DFT results

* bare W(110), reaction Hf(MeCp)2Me(OMe) → C14H19HfO* + H* (by C-H scission; Hf(MeCp)2Me(OMe) = methoxo(methyl)bis(methylcyclopentadienyl)hafnium) at a full inhibitor layer of aniline (bound by aniline → C6H6N* + ½ H2; 2.0 per nm²), 1.48 nm² cell, gas at 10 Pa: transition-state theory on optB88-vdW//r2SCAN+rVV10 (remark: not checked against measurements; assumes that the H is carried off; with estimated vibrations) lg(r_net / s⁻¹) per site, competing pathways excluded, T = 150 °C 1.7, lg(r_net / s⁻¹) per site, competing pathways excluded, T = 250 °C 0.5, lg(r_net / s⁻¹) per site, competing pathways excluded, T = 350 °C -0.2
* bare ruthenium(0001), reaction SiMe2(NMe2)2 → SiMe2(NMe2)* + NMe2* (SiMe2(NMe2)2 = bis(dimethylamino)dimethylsilane), supercell area 1.01 nm², p_gas = 10 Pa: transition-state theory on r2SCAN+rVV10 (remark: this method missed its lab check on sticking probabilities; the product can fall back, so it assumes a further step that takes 1 s; with estimated vibrations) lg(r_net / s⁻¹) per site, competing pathways excluded, T = 150 °C 3.7, lg(r_net / s⁻¹) per site, competing pathways excluded, T = 250 °C 2.9, lg(r_net / s⁻¹) per site, competing pathways excluded, T = 350 °C 2.0, lg(r_net / s⁻¹) per site, competing pathways excluded, T = 450 °C -0.4
* bare TiN(100) slab, reaction Ru(C6H6)(chd) → Ru(chd)* + C6H6* (Ru(C6H6)(chd) = (benzene)(1,3-cyclohexadiene)ruthenium) at a full inhibitor layer of acetylacetone (enol) (bound by Hacac → C5H7O2* + ½ H2; 3.4 per nm²), supercell area 1.78 nm², p_gas = 10 Pa: transition-state theory on r2SCAN+rVV10 (remark: not checked against measurements; a structure isn't fully relaxed; a surface atom is drawn up, over an unknown barrier; from a constrained structure, not a true saddle; its electronic state is in doubt; the final products' energy is unknown; with estimated vibrations) lg(r_net / s⁻¹) per site, competing pathways excluded, T = 150 °C -64.3, lg(r_net / s⁻¹) per site, competing pathways excluded, T = 250 °C -52.2, lg(r_net / s⁻¹) per site, competing pathways excluded, T = 350 °C -44.0
* methyl-terminated amorphous SiO2 with residual OH (2.8 Si-CH3 and 1.4 OH per nm²), a model of SiOCH, reaction triazole → C2H2N3* + H* (by N-H scission, opening one of the surface's Si-O bonds; triazole = 1,2,4-triazole), supercell area 1.45 nm², p_gas = 10 Pa: transition-state theory on ωB97M-V//r2SCAN+rVV10 (remark: r2SCAN+rVV10 missed its lab check on sticking probabilities; one patch of a glass that a learned potential made; the product can fall back, so it assumes a further step that takes 1 s; the slab may have a lower form; with estimated vibrations) lg(r_net / s⁻¹) per site, competing pathways excluded, T = 150 °C -20.5, lg(r_net / s⁻¹) per site, competing pathways excluded, T = 250 °C -19.3, lg(r_net / s⁻¹) per site, competing pathways excluded, T = 350 °C -18.4, lg(r_net / s⁻¹) per site, competing pathways excluded, T = 450 °C -17.8
* bare molybdenum(110), reaction [CHO2]* + MoCl5 → Cl* + [CHO2]MoCl4* at a full inhibitor layer of HCOOH (bound by HCOOH → CHO2* + ½ H2; 7.2 per nm²), supercell area 1.54 nm², p_gas = 10 Pa: transition-state theory on optB88-vdW//r2SCAN+rVV10 (remark: not checked against measurements; each molecule is taken to wait as the bound ion; from a constrained structure, not a true saddle; the adsorbed precursor is ionized, so this holds only at about one per cell; the constraint may raise the top; the product can fall back, so it assumes a further step that takes 1 s; with estimated vibrations) lg(r_net / s⁻¹) per site, competing pathways excluded, T = 250 °C -8.1, lg(r_net / s⁻¹) per site, competing pathways excluded, T = 400 °C -8.3, lg(r_net / s⁻¹) per site, competing pathways excluded, T = 550 °C -9.4
* a-Al2O3 with a surface OH coverage of 7.2 per nm², reaction O-[C4H12NSi]* + AlMe3 → O-AlMe2* + [C4H12NSi]Me (AlMe3 = trimethylaluminium) at a full inhibitor layer of bis(dimethylamino)dimethylsilane (bound by SiMe2(NMe2)2 + H* → SiC4H12N* + C2H7N; 1.8 per nm²), supercell area 1.11 nm², p_gas = 10 Pa: transition-state theory on ωB97M-V//r2SCAN+rVV10 (remark: not checked against measurements; from a constrained structure, not a true saddle; one patch of a glass that a learned potential made; the slab has a lower form; with estimated vibrations) lg(r_net / s⁻¹) per site, competing pathways excluded, T = 150 °C -9.4, lg(r_net / s⁻¹) per site, competing pathways excluded, T = 250 °C -5.2, lg(r_net / s⁻¹) per site, competing pathways excluded, T = 350 °C -4.3
* a-HfO2 with a surface OH coverage of 6.7 per nm², reaction EtSH → SEt* + H* (by S-H scission; EtSH = ethanethiol), supercell area 1.19 nm², p_gas = 10 Pa: transition-state theory on ωB97M-V//r2SCAN+rVV10 (remark: r2SCAN+rVV10 missed its lab check on sticking probabilities; one patch of a glass that a learned potential made; other bonds change too; the product can fall back, so it assumes a further step that takes 1 s; with estimated vibrations) lg(r_net / s⁻¹) per site, competing pathways excluded, T = 150 °C -3.3, lg(r_net / s⁻¹) per site, competing pathways excluded, T = 250 °C -5.2, lg(r_net / s⁻¹) per site, competing pathways excluded, T = 350 °C -6.5, lg(r_net / s⁻¹) per site, competing pathways excluded, T = 450 °C -7.5
* amorphous Si3N4, surface groups: 4.3 NH2/nm² + 4.3 NH/nm², reaction N-H* + Ge2H6 → N-GeH2(GeH3)* + H2, supercell area 1.16 nm², p_gas = 10 Pa: transition-state theory on rev-vdW-DF2//r2SCAN+rVV10 (remark: this method missed its lab check on sticking probabilities; its edge-sharing tetrahedra may be unusually reactive; one patch of a glass that a learned potential made; the slab has a lower form; with estimated vibrations) lg(r_net / s⁻¹) per site, competing pathways excluded, T = 150 °C -15.5, lg(r_net / s⁻¹) per site, competing pathways excluded, T = 250 °C -12.4, lg(r_net / s⁻¹) per site, competing pathways excluded, T = 350 °C -10.2, lg(r_net / s⁻¹) per site, competing pathways excluded, T = 450 °C -8.7
* bare Cu(111), reaction MoO2Cl2 → MoO2Cl* + Cl* at a full inhibitor layer of pyridine (bound by pyridine → C5H4N* + ½ H2; 4.7 per nm²), less one molecule per cell,, 1.48 nm² cell, gas at 10 Pa: transition-state theory on optB88-vdW//r2SCAN+rVV10 (remark: not checked against measurements; the inhibitors move aside, over an unknown barrier; the product can fall back, so it assumes a further step that takes 1 s; with estimated vibrations) lg(r_net / s⁻¹) per site, competing pathways excluded, T = 250 °C 1.4, lg(r_net / s⁻¹) per site, competing pathways excluded, T = 400 °C -1.8, lg(r_net / s⁻¹) per site, competing pathways excluded, T = 550 °C -3.7
* hydroxylated ZrO2(-111) in the monoclinic phase, with 4.5 bridging OH/nm², reaction O-H* + Mo(NtBu)2(NMe2)2 → O-Mo(NtBu)2(NMe2)* + HNMe2 (Mo(NtBu)2(NMe2)2 = bis(tert-butylimido)bis(dimethylamido)molybdenum), supercell area 1.33 nm², p_gas = 10 Pa: transition-state theory on optB88-vdW//r2SCAN+rVV10 (remark: r2SCAN+rVV10 missed its lab check on sticking probabilities; a lower path may exist; includes a rearrangement of the surface) lg(r_net / s⁻¹) per site, competing pathways excluded, T = 150 °C 4.2, lg(r_net / s⁻¹) per site, competing pathways excluded, T = 250 °C 4.1, lg(r_net / s⁻¹) per site, competing pathways excluded, T = 350 °C 3.9, lg(r_net / s⁻¹) per site, competing pathways excluded, T = 450 °C 2.8